{"compound": "Hf2SeS5", "space_group": "Pm", "method": "at 0 K, r2SCAN+rVV10", "largest clamped Pockels coefficient r [pm/V]": 9.15, "largest clamped n³r [pm/V]": 231.4, "clamped n³r over the permittivity along the field in the best direction [pm/V]": 21.55}
{"compound": "Au2O7Se2", "space_group": "Pba2", "method": "at 0 K, r2SCAN+rVV10", "largest clamped Pockels coefficient r [pm/V]": 1.57, "largest clamped n³r [pm/V]": 15.3, "clamped n³r over the permittivity along the field in the best direction [pm/V]": 2.86}
{"compound": "chalcopyrite MgSiAs2", "space_group": "I-42d", "method": "at 0 K, r2SCAN", "largest clamped Pockels coefficient r [pm/V]": 3.14, "largest clamped n³r over the permittivity along the field [pm/V]": 7.44, "clamped n³r in the best direction [pm/V]": 80.5}
{"compound": "K2TiSi3O9", "space_group": "R3", "method": "at 0 K, r2SCAN", "largest clamped Pockels coefficient r [pm/V]": 2.39, "largest clamped n³r over the permittivity along the field [pm/V]": 1.23, "clamped n³r in the best direction [pm/V]": 11.5}
{"compound": "Sb3AsS6", "space_group": "Pmn2_1", "method": "at 0 K, r2SCAN+rVV10", "largest clamped Pockels coefficient r [pm/V]": 33.43, "largest clamped n³r [pm/V]": 1594.4, "clamped n³r over the permittivity along the field in the best direction [pm/V]": 19.83}
{"compound": "seligmannite CuPbAsS3", "method": "at 0 K, r2SCAN+rVV10", "largest clamped Pockels coefficient r [pm/V]": 2.51, "largest clamped n³r [pm/V]": 62.1, "clamped n³r over the permittivity along the field in the best direction [pm/V]": 3.63}
{"compound": "defect chalcopyrite mercury gallium telluride", "space_group": "I-4", "method": "at 0 K, r2SCAN", "largest clamped Pockels coefficient r [pm/V]": 8.61, "largest clamped n³r over the permittivity along the field [pm/V]": 18.93, "clamped n³r in the best direction [pm/V]": 266.6}
{"compound": "chalcopyrite zinc silicon diarsenide", "space_group": "I-42d", "method": "at 0 K, r2SCAN", "largest clamped Pockels coefficient r [pm/V]": 2.96, "largest clamped n³r over the permittivity along the field [pm/V]": 8.54, "clamped n³r in the best direction [pm/V]": 107.6}
{"compound": "strontium tantalum gallium silicate", "space_group": "P321", "method": "at 0 K, r2SCAN", "largest clamped Pockels coefficient r [pm/V]": 0.51, "largest clamped n³r over the permittivity along the field [pm/V]": 0.26, "clamped n³r in the best direction [pm/V]": 2.92}
{"compound": "GaZn2CuTe4", "space_group": "I-42m", "method": "at 0 K, r2SCAN+rVV10", "largest clamped Pockels coefficient r [pm/V]": 5.11, "largest clamped n³r [pm/V]": 146.5, "clamped n³r over the permittivity along the field in the best direction [pm/V]": 12.74}
{"compound": "HgMg2S3", "space_group": "Fdd2", "method": "at 0 K, r2SCAN", "largest clamped Pockels coefficient r [pm/V]": 5.50, "largest clamped n³r over the permittivity along the field [pm/V]": 6.12, "clamped n³r in the best direction [pm/V]": 59.5}
{"compound": "ZnAgPS4", "space_group": "Pna2_1", "method": "at 0 K, r2SCAN", "largest clamped Pockels coefficient r [pm/V]": 3.25, "largest clamped n³r over the permittivity along the field [pm/V]": 5.32, "clamped n³r in the best direction [pm/V]": 46.4}